Computed values

1. rhombohedral praseodymium formate (Pr(HCO2)3) (R3m): r²SCAN distance to the next valence band 0.00 eV